First-principles data

formula & system & functional & remark & G(reactant complex) − G(separated reactants) at 25 °C [kJ mol⁻¹] & free energy of TS1 (Si–F formation with H transfer) relative to the isolated reactants at 25 °C [kJ mol⁻¹] & relative Gibbs energy of intermediate 1 (adduct, 25 °C, separated reactants = 0) [kJ mol⁻¹] & G(TS2, 2 H transfers) − G(separated reactants) at 25 °C [kJ mol⁻¹] & free energy of intermediate 2 (an adduct) with respect to the isolated reactants at 25 °C [kJ mol⁻¹] & ΔG‡ for Si-N bond cleavage via TS3 measured from the separated reactants at 25 °C [kJ mol⁻¹] \\
\hline
aqueous Si-N scission of Si(NHSiH$_{3}$)$_{2}$(NH$_{2}$)-NH$_{2}$ (SiN cluster model) by 2 HF & 3 more waters included explicitly, 1 mol dm⁻³ etchant with its components already associated, proceeds associatively & r2SCAN-D4/SMD//B3LYP-D4 & this method missed its lab check & -14.7 & 3.4 & -49.9 & -52.1 & -79.5 & -41.4 \\